YScPd2Ga2 (space group P-3m1); LDA; density of states within about 0.2 eV of the Fermi level 0.601 states/eV per atom